Q: What does optB86b-vdW on r2SCAN geometries give for migration of the antimony interstitial in ZrB2 (P6/mmm, No. 191) (remark: not checked against measurements)?
A: The in-plane migration barrier, (001) plane is 3.28 eV, the Em (3D), upper bound is 5.86 eV, the ΔE (true interstitial − most stable form, on a host atom's site) is 3.54 eV and the direct interstitial hopping barrier (no intermediate substitutional configuration) is 2.59 eV.

Task: estimate the RPBE on r2SCAN geometries result for vacancy-assisted zirconium migration in W (Pm-3n, No. 223) (substitutional on the W site, paired with V_W) (remark: not checked against measurements).
Answer: activation energy for migration in the [100] direction 3.62 eV, Em (3D), upper bound 3.80 eV, E_saddle,max (solute hops) − E_min (solute–vacancy pair) 0.18 eV and impurity–vacancy binding energy (positive if attractive) 0.70 eV

Q: What does optB86b-vdW on r2SCAN geometries give for vacancy-assisted tungsten migration in RhAl (Pm-3m, No. 221) (substitutional on the Al site, paired with V_Al) (remark: not checked against measurements; activation energies built on it missed their lab check)?
A: The 3D migration barrier is 3.37 eV and the E_saddle,max (solute hops) − E_min (solute–vacancy pair) is 3.37 eV.

Q: What does r2SCAN give for migration of the gallium interstitial in WC (P-6m2, No. 187) (remark: not checked against measurements)?
A: The in-plane migration barrier, (001) plane is 2.31 eV, the Em (3D), upper bound is 5.59 eV and the highest saddle-point energy along the Ga diffusion path relative to bulk Ga is 10.33 eV.

Q: What does r2SCAN give for vacancy-assisted palladium migration in Ni2Si (Pnma, No. 62) (Ni sublattice, paired with V_Ni, lattice parameters b < a < c) (remark: not checked against measurements; activation energies built on it missed their lab check)?
A: The activation energy for migration in the [010] direction is 1.46 eV, the upper-bound migration barrier for diffusion in the (100) plane is 1.49 eV, the Em (3D), upper bound is 1.66 eV and the E_saddle,max (solute hops) − E_min (solute–vacancy pair) is 0.92 eV.

Task: estimate the HSE06 result for vacancy-mediated zinc diffusion on the scandium sublattice in cubic Sc2O3 (path: the lowest for long-range travel, charge -4) (remark: the pair may not be bound; not checked against measurements).
Answer: migration energy 2.40 eV

Task: estimate the RPBE on r2SCAN geometries result for vacancy-assisted beryllium migration in MoC (P-6m2, No. 187) (substitutional on the C site, paired with V_C) (remark: not checked against measurements; activation energies built on it missed their lab check).
Answer: in-plane migration barrier, (001) plane 2.21 eV, Em (3D), upper bound 4.02 eV and E_saddle,max (solute hops) − E_min (solute–vacancy pair) 0.82 eV

Q: What does PBEsol on r2SCAN geometries give for Ga migration by the vacancy mechanism in Nb4N3 (I4/mmm) (on Nb's site, paired with a vacancy of Nb) (remark: not checked against measurements; activation energies built on it missed their lab check)?
A: The in-plane migration barrier, (001) plane is 3.62 eV, the Em (3D), upper bound is 4.06 eV and the E_saddle,max (solute hops) − E_min (solute–vacancy pair) is 1.58 eV.

Task: estimate the PBEsol on r2SCAN geometries result for vacancy-assisted calcium migration in IrSi (Pnma, No. 62) (Si sublattice, paired with V_Si, lattice parameters b < a < c) (remark: not checked against measurements; the whole cell distorts, so it may depend on the cell's size; an upper bound; activation energies built on it missed their lab check).
Answer: activation energy for migration in the [010] direction 2.13 eV, upper-bound migration barrier for diffusion in the (100) plane 2.82 eV, Em (3D), upper bound 2.82 eV and E_saddle,max (solute hops) − E_min (solute–vacancy pair) 0.70 eV

Task: estimate the RPBE result for diffusion of the pair of substitutional Al and a vacancy on Si sites along the Σ5 (310)[001] symmetric tilt grain boundary in fluorite CoSi2 (remark: not checked against measurements; a lower path may exist).
Answer: migration barrier Em, [001] direction 1.97 eV, migration barrier Em, [1-30] direction 2.10 eV, lowest-direction migration energy relative to bulk 0.22 eV and migration barrier in the easiest direction minus the bulk's, plus the segregation energy -1.42 eV

Q: What does RPBE on r2SCAN geometries give for Ir migration by the interstitial mechanism in VN (P-6m2) (remark: not checked against measurements; a lower path may be missing)?
A: The activation energy for migration in the [001] direction is 0.93 eV, the Em (3D), upper bound is 1.14 eV and the highest saddle-point energy along the Ir diffusion path relative to bulk Ir is 13.50 eV.

Task: estimate the PBEsol on r2SCAN geometries result for migration of the cadmium interstitial in TaN (P-6m2, No. 187) (remark: not checked against measurements; a lower, disordered structure isn't counted).
Answer: in-plane migration barrier, (001) plane 2.14 eV, Em (3D), upper bound 3.80 eV and highest saddle-point energy along the Cd diffusion path relative to bulk Cd 17.37 eV